Q: What does PBEsol+D3 give for K2SnSeTe (P2_1/m) (remark: doubtful: it includes the strain energy of another functional's geometry)?
A: The formation energy is -0.88 eV atom⁻¹.

Q: What does r2SCAN meta-GGA give for ZrNiZn3 (P2_1/m)?
A: The formation energy is -0.27 eV atom⁻¹.

Q: What does DFT (PBEsol) give for Nb2IrPdSi2 (Pmc2_1)?
A: The formation energy is -0.83 eV atom⁻¹.

Q: What does HSE06 hybrid DFT give for NbNiSi (P4/nmm) (remark: doubtful: it includes the strain energy of another functional's geometry)?
A: The formation energy is -0.75 eV atom⁻¹.

Task: estimate the r2SCAN meta-GGA result for Ta8CoNi3Al12 (R-3m).
Answer: formation energy -0.50 eV atom⁻¹

Q: What does r2SCAN meta-GGA give for Ba6PtAs2 (C2/m) (remark: doubtful: it includes the strain energy of another functional's geometry)?
A: The formation energy is -0.94 eV atom⁻¹.

Q: What does PET-OMAD-S (machine-learned potential) give for Rb2Li2ZnCdSe4 (C222)?
A: The formation energy is -1.05 eV atom⁻¹.

Task: estimate the r2SCAN meta-GGA result for Ca2Pd6Ge3 (P-62m).
Answer: formation energy -0.66 eV atom⁻¹

Task: estimate the DFT (PBEsol) result for Na2TiO3 (C2/c).
Answer: formation energy -2.51 eV atom⁻¹
In the lab, Na2TiO3 (phase not stated) shows a formation enthalpy of -1591.2 kJ/mol, or -2.7486 eV/atom (298 K).

Q: What does r2SCAN meta-GGA give for Ga7N3Sb2As2 (P1)?
A: The formation energy is -0.19 eV atom⁻¹.

Task: estimate the BLYP result for Hf5N4 (I4/m) (remark: doubtful: it includes the strain energy of another functional's geometry).
Answer: formation energy -1.66 eV atom⁻¹

Task: estimate the DFT (PBEsol) result for Ti4CoNi3 (Amm2).
Answer: formation energy -0.40 eV atom⁻¹

Q: What does PET-OMat-S (machine-learned potential) give for Ta3W2Ru (P4/mmm)?
A: The formation energy is -0.22 eV atom⁻¹.

Task: estimate the PET-MAD-S 1.6 (machine-learned potential) result for CaAuBi2 (P4/nmm).
Answer: formation energy -0.52 eV atom⁻¹

Task: estimate the r2SCAN meta-GGA result for Hf3Ru2NiGa2Al (Amm2).
Answer: formation energy -0.69 eV atom⁻¹

Task: estimate the MACE-MPA-0 (machine-learned potential) result for FeCoNi8 (P4/m).
Answer: formation energy -0.03 eV atom⁻¹